Within r2SCAN+rVV10, an isolated Os adatom on Ru(0001) is found to have a distance to the closest Ru atom at the energetically most favorable site of 2.34 Å, a vertical distance above the outermost atom of the clean surface, at the minimum-energy site of 1.69 Å, an atoms-in-molecules (AIM) charge at the lowest-energy site of -0.16 e, a magnitude of the Hirshfeld atomic spin population N↑ − N↓ of the adatom at the minimum-energy site of 0.00 μ_B and an E_hcp − E_fcc of -0.407 eV.